Calculated properties

- bilayer of BiTeCl (Te-Bi-Cl from the bottom) in AbC BcA stacking, stacking written from the bottom layer up, anion sites capitalized: rev-vdW-DF2 (remark: not checked against measurements) VBM relative to the vacuum level above -7.030 eV, CBM vs. vacuum (top surface) -6.067 eV
- bilayer of α-In2Se3-type In2Te3 (fourfold side down) on α-In2Se3-type In2Te3 (fourfold side up) in AcBbA BaAcB stacking, stacking written from the bottom layer up, anion sites capitalized: DFT-LDA (remark: not checked against measurements) VBM relative to the vacuum level above -5.613 eV, CBM vs. vacuum (top surface) -5.186 eV
- SnS₂ monolayer on a polar CuGaP₂Se₆ monolayer, cells: √3×√3 on 1×1, rotation: 30°, strained to fit: polar layer, its dipole: toward SnS₂, its contact side: with Cu: rev-vdW-DF2 with spin-orbit coupling (remark: not checked against measurements) valence band top relative to E_vac on the upper side, at the folded-zone Γ point of the supercell -5.800 eV, layer 1 character of the valence-band maximum (bottom layer = 1) 99 %, layer 2 character of the valence-band maximum (bottom layer = 1) 1 %, E_CBM relative to the upper vacuum level, at M in the supercell's folded zone -5.406 eV, wavefunction weight on layer 1 from the bottom at the conduction band edge Ec 9 %, wavefunction weight on layer 2 from the bottom at the conduction band edge Ec 91 %
- a bilayer of α-In2Se3-type In2S3 (fourfold side down) on α-In2Se3-type In2S3 (fourfold side up) in AcBbA BcCaB stacking, under a vertical pressure of 2 GPa, sites lettered from the bottom, anions in capitals: r2SCAN+rVV10 (remark: not checked against measurements; a layer's own planes slip at some shifts, so it may keep its form only by symmetry) VBM with respect to the top-side vacuum level (at 0.29 of the way from Γ to M) -7.410 eV, layer 1 character of the valence-band maximum (bottom layer = 1) 100 %, layer 2 character of the valence-band maximum (bottom layer = 1) 0.00 %, vacuum-aligned CBM at the Gamma point (top-side vacuum reference) -6.015 eV, wavefunction weight on layer 1 from the bottom at the conduction band edge Ec 46 %, wavefunction weight on layer 2 from the bottom at the conduction band edge Ec 54 %